## tetragonal ordered TlSn0.5Ge0.5Te2(211) surface [I-42m, #121]
r2SCAN results
E_surf: 0.2 J/m2